DFT results

crystal & symmetry & functional & remark & result \\
\hline
EuPO4 & P21/c & vdW-DF2 & - & local spin moment on Eu 6.11 μ_B \\
EuCd$_{2}$P$_{2}$ & P$\bar{3}$m1 & r2SCAN+rVV10 & - & local spin moment on Eu 6.82 μ_B \\
EuSe$_{2}$ & I4/mcm & LAK & - & local spin moment on Eu 6.87 μ_B \\
LiEuPSe4 & Ama2 & BLYP & it relaxed far from the starting structure & local spin moment on Eu 6.78 μ_B \\
K$_{2}$EuSiSe$_{5}$ & P2$_{1}$/c & PBE0 & - & local spin moment on Eu 6.93 μ_B \\
EuOs4Sb12 & Im-3 & LDA & - & local spin moment on Eu 6.76 μ_B; local spin moment on Os 0.06 μ_B \\
EuZn$_{2}$P$_{2}$ & P$\bar{3}$m1 & optB88-vdW & - & local spin moment on Eu 6.72 μ_B \\
EuF2 & Fm-3m & r2SCANh & - & local spin moment on Eu 6.81 μ_B \\
Eu$_{2}$W$_{3}$O$_{12}$ & C2/c & revPBE & - & local spin moment on Eu 6.07 μ_B \\
K$_{2}$EuGeSe$_{5}$ & P2$_{1}$/c & PBE & it relaxed far from the starting structure & local spin moment on Eu 6.76 μ_B \\
Eu$_{2}$ZnGe$_{2}$OS$_{6}$ & P$\bar{4}$2$_{1}$m & PBEsol & - & local spin moment on Eu 6.65 μ_B \\
orthorhombic EuMnO$_{3}$ & - & optB86b-vdW & - & local spin moment on Eu 6.28 μ_B; local spin moment on Mn 2.68 μ_B \\
EuMg$_{2}$Sb$_{2}$ & P$\bar{3}$m1 & HSEsol & - & local spin moment on Eu 6.96 μ_B \\
EuCdGeSe$_{4}$ & Ama2 & revPBE & - & local spin moment on Eu 6.84 μ_B \\
EuTiO$_{3}$ & Pm$\bar{3}$m & r2SCANh & - & local spin moment on Eu 6.75 μ_B \\
EuIrGe$_{3}$ & I4mm & r2SCANh & - & local spin moment on Eu 6.84 μ_B \\